First-principles data

Formula, Case, Theory, Remark, Result
"free-standing ZrO2 slab (parent phase: polar orthorhombic Pca21, orientation: (111), cation layers: 5)", "polar axis along c, under +1.5% biaxial strain, 1 OH⁻ adsorbed on the positive surface and 1 H⁺ on the negative surface per 47 Å² cell", PBEsol on r2SCAN+rVV10 geometries, not checked against measurements, "surface energy σ (mean of both faces, relative to the equally strained crystal and free H2O at 0 K) 1.01 J m-2; energy relative to the bulk monoclinic (P21/c) phase without strain and free H2O at 0 K 370.6 meV per cation; bulk energy change from the unstrained monoclinic (P21/c) phase to the parent crystal at the slab's strain 73.2 meV per cation; reaction energy relative to the bare film per pair of charges added to the surfaces, with uptake of H2O (negative if favorable) -1.780 eV"
"antipolar o-HfO2 (100) film (Pbca, freestanding, 6 cation layers thick)", "orientation given for a 10.0 × 5.2 × 5.0 Å bulk cell, each surface carrying 2 adsorbed NH3 per 26 Å²", HSE06 on r2SCAN+rVV10 geometries, not checked against measurements, "surface energy σ (mean of both faces, relative to the crystal and free NH3 at 0 K) 0.82 J m-2; E_rel w.r.t. monoclinic P21/c bulk and NH3(g) at 0 K 282.0 meV per cation; energy of the parent bulk crystal relative to the bulk monoclinic (P21/c) phase 57.8 meV per cation; integral adsorption energy per NH3, starting from the uncovered film (negative for exothermic uptake) -0.928 eV"
free-standing (100)-cut membrane of rutile-structured TiO2 (P42/mnm) comprising 6 cationic layers, "2×2 lateral supercell (A = 54 Å²), top and bottom surfaces each carrying 5 H2O", LDA on r2SCAN+rVV10 geometries, the same calculation in r2SCAN+rVV10 missed its lab check, "surface energy σ (mean of both faces, relative to the crystal and free H2O at 0 K) -0.90 J m-2; integral adsorption energy per H2O, starting from the uncovered film (negative for exothermic uptake) -1.335 eV"
a free-standing (010) film of 4 cation layers cut from polar orthorhombic (Pca21) Hf0.5Zr0.5O2, "polar axis c, Hf and Zr in alternate planes, with 2 H2O taken up on each face per 27 Å² cell", HSE06 on r2SCAN+rVV10 geometries, the same calculation in r2SCAN+rVV10 missed its lab check, "surface energy σ (mean of both faces, relative to the crystal and free H2O at 0 K) -0.03 J m-2; integral adsorption energy per H2O, starting from the uncovered film (negative for exothermic uptake) -1.527 eV"